DFT results

Task: estimate the r²SCAN result for Ca₄Au₅Sn₃ (space group Cm, No. 8).
Answer: ρλ along the worst axis 92.2 ×10⁻¹⁶ Ω m²

Task: estimate the r²SCAN+U result for CaScCr₂O₈ (space group I4̄m2, No. 119).
Answer: ρλ along the worst axis 369 ×10⁻¹⁶ Ω m² and spin polarization P of the electric current 100 %

Task: estimate the r²SCAN result for VFePd₂ (space group P4/mmm, No. 123).
Answer: ρλ along the worst axis 18.1 ×10⁻¹⁶ Ω m² and spin polarization P of the electric current -14 %

Q: What does r²SCAN give for Ti3Ta4Nb4 (space group C2/m)?
A: The ρλ along the worst axis is 10.2 ×10⁻¹⁶ Ω m².

Q: What does r²SCAN give for SmCuCd (space group P6̄2m, No. 189)?
A: The ρλ along the worst axis is 20.8 ×10⁻¹⁶ Ω m².

Task: estimate the r²SCAN result for ZrNi₁₅In₄ (space group P4/mmm, No. 123).
Answer: ρλ along the worst axis 37.4 ×10⁻¹⁶ Ω m² and spin polarization P of the electric current 14 %

Q: What does r²SCAN give for Y₄Pd₃Ga (space group Pmm2, No. 25)?
A: The ρλ along the worst axis is 46.9 ×10⁻¹⁶ Ω m².

Q: What does r²SCAN give for Zr₆NiP₂ (space group P6̄2m, No. 189)?
A: The ρλ along the worst axis is 30.9 ×10⁻¹⁶ Ω m².